{"formula": "ZrTaS₂Te₂", "sg": "P3m1, no. 156", "xc": "r²SCAN+D3(BJ)", "average DOS within approximately ±0.2 eV of the Fermi level [states/eV per atom]": 0.546}
{"formula": "TiCo₂Al₅", "sg": "I4/mmm, no. 139", "xc": "HSE12", "remark": "without LO-TO splitting", "highest phonon wavenumber at q = 0 (without LO–TO splitting) [cm^-1]": 403}
{"formula": "ordered Ag₂In₀.₅Ga₀.₅BS₄", "sg": "C2, no. 5", "xc": "HSE06 hybrid DFT", "calculated energy band gap [eV]": 2.49}
{"formula": "LiY2RuO6", "sg": "C2/m", "case": "at 5 GPa", "xc": "HLE17", "maximum local spin moment [μB]": 2.088}
{"formula": "ordered Ga₀.₆Al₀.₄As", "sg": "I4̄m2, no. 119", "case": "-1.5% [100] uniaxial strain", "xc": "TPSS", "mean atomic volume [Å^3/atom]": 23.1}
{"formula": "MgSc₃C", "sg": "Cmmm, no. 65", "xc": "DFT (PBEsol)", "mean atomic volume [Å^3/atom]": 19.3}
{"formula": "AlB2-type plutonium diboride", "sg": "P6/mmm, no. 191", "case": "+3% [0001] uniaxial strain", "xc": "r2SCAN meta-GGA", "remark": "not the ground state", "average DOS within approximately ±0.2 eV of the Fermi level [states/eV per atom]": 1.023, "average vF [10⁵ m/s]": 2.367, "electron spin polarization in an energy window around EF [%]": 52.92, "maximum local spin moment [μB]": 4.213, "ΔE vs. the undeformed cell [meV per atom]": 9.002, "uniaxial stress σ (positive in tension) [GPa]": 8.056}
{"formula": "Y₃ZnGa₂", "sg": "I4/mmm, no. 139", "case": "-3% (001) biaxial strain", "xc": "SevenNet-0 (machine-learned potential)", "ΔE vs. the undeformed cell [meV per atom]": 8.436, "average in-plane stress (σxx + σyy)/2 (tensile > 0) [GPa]": -1.904}